Calculated properties

glassy InGaZnO₄, Zn atom (with a share of the trapped electrons; neighbours O at 1.94, 2.00 and 2.20 Å; nearest metal In at 2.67 Å; 1.86 Å from the defect) at an O vacancy (charge 0; the missing O was bonded to 2 In, 1 Ga and 1 Zn; nearest metals In at 1.8 Å, Zn at 1.9 Å, Ga at 2.2 Å, In at 2.7 Å and Zn at 3.2 Å) by r2SCAN ΔSCF (remark: not checked against measurements; a learned potential made the glass) → Zn 2p BE shift vs. mean Zn BE of the defect-free film -0.09 eV